## SrCaScCuO6 [#216]
MS-PBEl results
remark: doubtful: the cell and its end members may not have kept one structure
E_mix (ref. Sr2ScCuO6 and Ca2ScCuO6, both Fm-3m): 3.245 meV per atom